Simulation summary

- cubic indium oxide, magnesium-gallium pair (MgIn–GaIn), charge 0, spin 1/2, on the In site with 6 O at a mean 2.18 Å and the In site with 6 O at a mean 2.19 Å, about C1 symmetry, nucleus: O with 1 Ga at 2.15 Å, 1 Mg at 2.15 Å and 1 In at 2.33 Å, with the most spin: PBEsol on HSE06 geometries (remark: a lower, rearranged state exists) ¹⁷O isotropic hyperfine coupling constant -27.4 MHz, A_dip(¹⁷O) (A∥ = A_iso + 2A_dip) -81.4 MHz, ¹⁷O nuclear quadrupole coupling e²Qq/h -8.52 MHz, ∫(ρ↑ − ρ↓) dV over the atom's Voronoi cell 0.555 electrons
- cubic Mo₃Si (trimolybdenum silicide) (Pm3̄n), one S atom captured by the Mo monovacancy: RPBE on rescaled r2SCAN geometries (remark: not checked against measurements) log10 of the vacancy-to-host-atom ratio at which half of the sulfur is trapped at 100 °C -73.4, log10 of the vacancy-to-host-atom ratio at which half of the sulfur is trapped at 400 °C -40.8, log10 of the vacancy-to-host-atom ratio at which half of the sulfur is trapped at 800 °C -25.7
- Ge vacancy near the pseudomorphic Si₀.₅Ge₀.₅/Si(001) interface, Si₀.₅Ge₀.₅ side of interface 1, d = 7.7 Å, NN = 3 Ge + 1 Si: DFT-HSE06 (remark: one site in one model; one charge is only metastable; a nearby site is lower; a lower state of another sort isn't counted; this method missed its lab check) defect transition level (+1/0) above EV of Si₀.₅Ge₀.₅ -0.39 eV, CTL (+1/0) depth below the Si₀.₅Ge₀.₅ CBM 1.12 eV, +1/0 CTL with respect to the VBM of Si 0.13 eV, distance of the (+1/0) trap level below EC of Si 1.00 eV
- monoclinic ZrO2 (P21/c), F on O's site next to Y on Zr's site, charge 0, on the O site with 3 Zr at 2.05 to 2.16 Å: DFT-r2SCAN (remark: such values missed their lab check) initial-state O 1s core-level binding-energy shift relative to the perfect crystal (single atom 3.4 Å from the defect center, lower value of the 2 inequivalent sites at that distance) -0.06 eV, O 1s BE shift vs. defect-free bulk in the initial-state approximation (single atom 3.4 Å from the defect centre, higher-valued of 2 environments at this distance) 0.05 eV, initial-state ΔEB(O 1s) w.r.t. perfect crystal (avg. of 2 atoms at r = 3.6 Å from defect center, lower-valued of 2 site types at this r) 0.04 eV, O 1s BE shift vs. defect-free bulk in the initial-state approximation (single atom 3.6 Å from the defect centre, higher-valued of 2 environments at this distance) 0.09 eV, initial-state O 1s core-level shift ΔEB with respect to the perfect crystal for the atom at 4.8 Å from the defect centre 0.19 eV, initial-state O 1s core-level shift ΔEB with respect to the perfect crystal for the atom at 5.1 Å from the defect centre 0.21 eV
- wurtzite-structure GaN containing 16.7 at.% beryllium and 16.7 at.% hafnium relative to total cations, unstressed single-domain crystal, disorder represented by a single Ga₃₂Be₈Hf₈N₄₈ quasirandom cell: r2SCAN+rVV10 clamped-ion piezoelectric constant e33 -0.84 C m⁻², ionic contribution to the piezoelectric coefficient e33 2.74 C m⁻², elastic constant C33 without internal-strain relaxation 432 GPa
- clean Si(001)-(2×1) surface, band of the Sn-B stretch of BH2 bonded to Si and Sn (one mode per cell) at the reacting site after the step BH3(g) → BH2* + H* (at the two atoms of one dimer (bare Si and bare Sn)), 2.4 nm² per periodic cell: DFT-PBEsol (remark: the product may have lower forms) wave number (harmonic) 452 cm⁻¹
- Si on Hf's site near the interface of Hf0.5Zr0.5O2/SiO2 on Si(001), 0.9 Å into the amorphous Hf0.5Zr0.5O2 from interface 2, the first interface of SiO2 with Hf0.5Zr0.5O2, at a site bonded to 6 O: DFT-r2SCAN (remark: one site in one model; one charge is only metastable; the glass itself may hold the carrier; not converged with the cell's size; the same calculation in HSE06 missed its lab check) 0/-1 CTL with respect to the VBM of Si 1.68 eV
- amorphous In-Ga mixed oxide with a molar In-to-Ga ratio of 1:5, O atom (bonded to 2 In and 1 Ga; to 2 In and 2 Ga without the defect; 2.63 Å from the defect) at an O vacancy (charge +2; the missing O was bonded to 3 Ga; nearest metals Ga at 1.6 Å, Ga at 2.0 Å, Ga at 2.1 Å, In at 2.9 Å and Ga at 3.6 Å): HSE06 on r2SCAN geometries (remark: such values missed their lab check; a learned potential made the glass) ¹⁷O C_Q 3.56 MHz
- a-InGaZnO (In:Ga:Zn = 10:1:1), O atom (bonded to 4 In at 2.11 to 2.35 Å), sample 7, generated by quenching, no defect introduced: HSE06 on r2SCAN geometries (remark: such values missed their lab check; a learned potential made the glass; the sign means little, as η is near 1) ¹⁷O C_Q -2.57 MHz
- zinc-blende boron nitride, oxygen-beryllium pair (ON–BeB), charge 0, atom: O with 3 B at 1.60 Å and 1 Be at 1.70 Å, part of the defect: HSE06 ΔSCF on r2SCAN geometries (remark: such values missed their lab check) O 1s BE shift referenced to the oxygen-on-nitrogen defect with charge +1 -0.91 eV
- β-Si3N4(0001) with 6.0 NH2 and 6.0 NH per nm², etch step (*N)2(*NH)Ti(NH2) + HF(g) → (*N)2(*NH)TiF + NH3(g) (HF replacing NH2; Ti in place of the reacting Si atom), 1.50 nm² cell: RPBE//r2SCAN+rVV10 (remark: r2SCAN+rVV10 missed its lab check on barriers; a higher saddle may lie on the way; the saddle covers only a later part of the step) activation energy Ea referenced to the path's starting point -0.05 eV, barrier height relative to the separated reactants -0.93 eV, effective barrier (largest energy rise from an earlier to a later state along the pathway, including desorption) 0.00 eV
- intermediate of the gas-phase ligand exchange Sc(MeCp)3 + Al(CH3)3 → Sc(MeCp)2(CH3) + Al(MeCp)(CH3)2, singlet state, after bond formation but before bond cleavage: r2SCAN-D4//ωB97X-D3(BJ) (remark: not checked against measurements) enthalpy relative to the separated reactants at 298 K -52.0 kJ/mol
- GaP (gallium phosphide), substitutional zirconium on the gallium site (ZrGa), M_tot = 1 μ_B at q = 0, M_tot = 2 μ_B at q = -1: DFT-r2SCAN (remark: this method missed its lab check) (1−/0) acceptor level above the valence band 1.62 eV, (1−/0) acceptor level below the conduction band 0.23 eV
- Mo(110)-electrode/monoclinic HfO₂(010)/Mo(110)-electrode structure, O atom (bonded to 1 Al at 1.93 Å, 2 Hf at 2.10 to 2.16 Å and 1 Mo at 2.33 Å; bonded to the added Al; 1.6 Å into the monoclinic HfO2(010) from the electrode's outer plane) at Al on Mo's site (in the electrode's outer plane) in a stack: r2SCAN ΔSCF (remark: atoms' shifts narrowly missed their lab check; one small model of the interface; the oxide's binding energies are probably too high) O 1s BE (vs. EF, calibrated to one measured line) 530.96 eV
- amorphous ZrO₂ film with TiN(001) top and bottom electrodes and 5.2 × 10¹⁴ cm⁻² of extra oxygen, O atom (bonded to 2 Zr at 1.96 to 2.11 Å with an angle of 120°; 1.4 Å from the defect's centre; 4.3 Å into the amorphous ZrO2 from the electrode's outer plane) at an O vacancy (4.1 Å into the amorphous ZrO2 from the electrode's outer plane) in a stack: r2SCAN ΔSCF (remark: atoms' shifts narrowly missed their lab check; one small model of the interface; includes a wider rearrangement of the stack; atoms move off their sites; a lower structure may be missing; the shift's zero is unsure by a few tenths of an eV) O 1s binding energy shift with respect to the average in defect-free amorphous ZrO₂ at 3–5.5 Å from the metal 0.23 eV
- two-step rhodium thermal ALD on a Rh(211) substrate with a Rh(hfacac)(CO)₂–O₃ pulse sequence, doses: 10 Pa for 2 s then 100 Pa for 10 s, with 5 s purges, hfac: hexafluoroacetylacetonate: a mean-field microkinetic model on RPBE//rev-vdW-DF2 (worse than guessing on published processes) (remark: this model missed its lab check; every site acts as a step edge in the model; the precursor already loosens a ligand as it lands; the model has no sink for the precursor's carbon, so any that stays limits growth; crowding rests on a rough rule; saturation is unsure, as dense layers rebuild the surface; etching; that may be false, as this functional puts deposition too far uphill; the outcome rests on a by-product's vapour pressure, which is very unsure; etching may be this functional's error) net Rh growth per cycle at 400 °C -3.1 atoms/nm²